DFT results

We ran MACE-MPA-0 (machine-learned potential) on Ta3Cr (No. 71) (keeping the V3Cr lattice) (remark: without LO-TO splitting) and found that its highest Γ-point phonon frequency is 370 1/cm.
We ran RPA@r2SCAN on BaSr3O4 (No. 221) and found that its formation enthalpy is -2.93 eV atom⁻¹.
In experiments on unstrained AlN (P63mc), the band gap is 6.28 eV. When wurtzite AlN (P63mc) (-1.6% biaxial strain in the (11-20) plane) is calculated with DD-r2SCANH, the theoretical minimum direct band gap is 6.696 eV.
We ran DFT (r2SCAN) on CaLaAuZn (F-43m) and found that its cell parameter a is 7.390 Å, its ρ is 7.263 g/cc and its average nearest-neighbor distance ⟨dNN⟩ is 3.200 Å.
When InHfZn (I4mm) is calculated with DFT-PBEsol, the formation enthalpy is -0.11 eV atom⁻¹.
We ran DFT (r2SCAN) on Pb6S3SeTe2 (C2/m) (+3.6% shear strain between [010] and [100]) and found that its energy difference ΔE with respect to the unstrained lattice is 5.892 meV/atom and its shear stress is 1.767 GPa.
When CsCO3 (No. 167) is calculated with DFT (LDA), the mean atomic volume is 20.8 Å^3/atom.
When InAl3Sb4 (Pmm2) (+1.6% uniaxial strain along [100]) is calculated with DFT-PBEsol (remark: doubtful), the direction-averaged optical dielectric constant is 13.18 and the n∞ (orientational average) is 3.631.
We ran DFT (r2SCAN) on PdNiSn (P4/nmm) (remark: without LO-TO splitting) and found that its highest Γ-point phonon frequency is 238 1/cm.
When ZrMn2O6 (P-31m) is calculated with hybrid DFT (HSE06) (remark: not the ground state), the formation enthalpy is -2.29 eV atom⁻¹.
We ran hybrid DFT (HSE06) on Nb8Ni3Ru (C2/m) and found that its theoretical energy gap is 0.00 eV.
When SbInS3 (R3c) is calculated with SCAN+rVV10, the formation enthalpy is -0.49 eV atom⁻¹.
We ran DFT (r2SCAN) on Cs3RbCu2P2 (No. 6) (-3.6% (100) biaxial strain) (remark: without LO-TO splitting) and found that its highest Γ-point phonon frequency is 342 1/cm.
We ran DFT-PBEsol on Ge3SeTe2 (No. 156) and found that its cell parameter a is 4.085 Å, its lattice constant c is 10.23 Å, its ρ is 6.200 g/cc and its average nearest-neighbor distance ⟨dNN⟩ is 2.781 Å.
We ran hybrid DFT (HSE06) on Ag2ZnIn (Cmmm) and found that its formation enthalpy is 0.00 eV atom⁻¹.
When RuNi2Ge3 (No. 123) is calculated with AM05 (remark: doubtful: it includes the strain energy of another functional's geometry), the formation enthalpy is -0.20 eV atom⁻¹.
We ran MACE-MPA-0 (machine-learned potential) on Sr2BiNbO6 (No. 148) and found that its C44 is 36.00 GPa, its VRH Poisson's ratio is 0.339, its longitudinal wave speed cL in a polycrystal is 5.373 km/s, its vt (polycrystal) is 2.653 km/s and its Debye temperature (elastic) is 356.3 K.
We ran DFT (r2SCAN) on Ti3Rh (No. 221) and found that its DOS within ~0.2 eV of EF is 1.553 states/eV per atom and its Fermi velocity averaged over the Fermi surface is 2.582 10⁵ m/s.
When SrLaAl2Si2 (No. 164) is calculated with hybrid DFT (HSE06), the bulk elastic modulus is 66 GPa.
We ran optB86b-vdW on MnVCo6Si4 (No. 12) and found that its DOS within ~0.4 eV of EF is 0.793 states/eV per atom, its spin polarization around the Fermi energy is -4.48 % and its maximum atom-resolved spin moment is 3.053 μB.
When SO2Cl2 (Fdd2) (at 4 GPa) is calculated with HSE06+D3 (remark: doubtful: it relaxed to a cell whose proportions differ from the given one's by over 8%), the theoretical energy gap is 5.89 eV.
We ran DFT-PBEsol on NaAgCl2 (No. 115) (remark: doubtful) and found that its lattice constant c is 5.588 Å.
When L12 CrPt3 (Pm-3m) (+0.75% biaxial strain in the (001) plane) is calculated with DFT (r2SCAN), the theoretical energy gap is 0.00 eV.
When LiMgPdSn-type CrFeCoGe is calculated with HISS, the DOS within ~0.2 eV of EF is 0.404 states/eV per atom, the spin polarization around the Fermi energy is 55.30 % and the maximum atom-resolved spin moment is 3.561 μB.